amorphous mixed oxide of indium, gallium and zinc in the atomic proportions 2:2:1, O atom (bonded to 3 In and 1 Ga; 2.52 Å from the defect) at interstitial H (charge +1; as a hydroxyl; nearest metals In at 2.5 Å, In at 2.7 Å, In at 2.7 Å, In at 2.7 Å and Zn at 2.7 Å) by r2SCAN (remark: not checked against measurements; a learned potential made the glass; includes a lasting rearrangement of the glass; without the cell's charged background, about 0.2 eV higher per unit of positive charge; with the core hole its sign may differ) -> initial-state O 1s binding-energy shift (relative to its element's mean in the defect-free film) -0.40 eV, initial-state O 1s binding-energy shift (relative to the same atom without the defect) -0.01 eV
Mo (Im-3m), free-standing 1.82 nm thick (111) film, 20 atomic layers, 300 K, current along [10-1] by PBEsol on rescaled r2SCAN geometries (remark: not checked against measurements) -> ballistic conductance per width 9.74 G₀/nm, ballistic conductance per cross-sectional area 0.418 ×10¹⁵ S/m², ratio to the bulk's ballistic conductance per area 0.338, ratio to the bulk's conductivity (at the same constant relaxation time) 0.143
formation of cyclo[CH$_2$CHCHCHCHCH]* and H* from 1,3-cyclohexadiene adsorbed on Co(0001), chd: 1,3-cyclohexadiene by optB88-vdW//rev-vdW-DF2 (remark: not checked against measurements) -> reaction energy (each species adsorbed separately) -0.48 eV
SiH4 adsorbed on α-cristobalite SiO2(101) with 4.9 Si-CH3 per nm², coverage 0.61 per nm², intact by r2SCAN+rVV10 -> net Bader charge on the adsorbate 0.01 e, vacuum level shift on adsorption 0.04 eV
a-In-Ga-O (cation ratio In:Ga = 1:2), O atom (bonded to 2 In and 2 Ga; 3.08 Å from the defect) at an O vacancy holding one H (charge +1; as H on metal; the missing O was bonded to 2 In and 1 Ga; nearest metals Ga at 1.9 Å, In at 2.2 Å, In at 2.4 Å, Ga at 3.0 Å and Ga at 3.4 Å) by LAK on r2SCAN geometries (remark: such values missed their lab check; a learned potential made the glass) -> quadrupole coupling C_Q of ¹⁷O -2.08 MHz
beta-Ga2O3 (C2/m), P on O's site, on the 4i site with 3 Ga neighbours at a mean 1.87 Å by DD-RSH-CAM (remark: the host's gap may be too wide; this method missed its lab check) -> transition level above valence band (+1/-1) 4.87 eV, transition level below conduction band (+1/-1) 0.87 eV
sinoite (disilicon dinitride oxide), V$_{O}$–V$_{O}$ pair, charge state -2 by r2SCAN (remark: such values missed their lab check) -> initial-state N 1s binding-energy shift from the perfect crystal (one atom 3.5 Å from the defect's centre, the lower in value of 2 sorts there) -1.58 eV, initial-state N 1s binding-energy shift from the perfect crystal (one atom 3.5 Å from the defect's centre, the higher in value of 2 sorts there) -1.42 eV, initial-state N 1s binding-energy shift from the perfect crystal (one atom 3.7 Å from the defect's centre, the lower in value of 2 sorts there) -1.62 eV, initial-state N 1s binding-energy shift from the perfect crystal (one atom 3.7 Å from the defect's centre, the higher in value of 2 sorts there) -1.46 eV, initial-state O 1s binding-energy shift from the perfect crystal (one atom 3.9 Å from the defect's centre) -1.20 eV
reaction Rh(acac)3(g) + Al(CH3CH(CH2)CH3)3(g) → RhAl(s) + 3 CH2CCH2(g) + 6 C2H4(g) + 6 CO(g) + 6 H2(g), acac: acetylacetonate by RPBE//rev-vdW-DF2 (remark: this method missed its lab check, putting depositions too far uphill) -> electronic reaction energy 13.96 eV, reaction free energy with each gas at 1 bar (200 °C) -2.15 eV, reaction free energy with each gas at 1 bar (300 °C) -5.00 eV, reaction free energy with each gas at 1 bar (400 °C) -7.83 eV
monoclinic hafnium dioxide (P2$_1$/c), Ba$_{Hf}$ center, charge state -2 by r2SCAN (remark: such values missed their lab check) -> initial-state O 1s binding-energy shift from the perfect crystal (one atom 2.4 Å from the defect's centre, the 3rd highest in value of 3 sorts there) -1.08 eV, initial-state O 1s binding-energy shift from the perfect crystal (one atom 2.4 Å from the defect's centre, the 2nd highest in value of 3 sorts there) -0.91 eV, initial-state O 1s binding-energy shift from the perfect crystal (one atom 2.4 Å from the defect's centre, the highest in value of 3 sorts there) -0.80 eV, initial-state O 1s binding-energy shift from the perfect crystal (one atom 2.5 Å from the defect's centre) -0.71 eV, initial-state O 1s binding-energy shift from the perfect crystal (mean over 3 atoms 2.6 Å from the defect's centre) -0.86 eV, initial-state O 1s binding-energy shift from the perfect crystal (one atom 3.5 Å from the defect's centre) -0.23 eV
clean α-Al$_2$O$_3$(0001) surface, adsorbed product of the step HfCl3* → HfCl2* + Cl* (earlier: HfCl4 dissociates at its bond to Cl), adsorbed at a surface density of 0.73 × 10¹⁴ per cm² by r2SCAN on r2SCAN+rVV10 geometries (remark: the product may have lower forms) -> shift of the vacuum level by the adsorbate (relative to the adsorbate-free surface) 1.29 eV
gaseous AlBrCl2 by PBE0-D3(BJ) -> Al-Br distance (centre to ligand) 2.22 Å, Al-Cl distance (centre to ligand) 2.07 Å, intrinsic atomic orbital charge on the central Al 0.97 e, Bader charge on the central Al 2.37 e
the reaction CH3NH2* → CH2NH2* + H* on Al/Ir-terminated IrAl(110) by RPBE//rev-vdW-DF2 -> activation barrier from the adsorbed reactant 1.02 eV, energy of the transition state relative to the gas-phase reactant 0.51 eV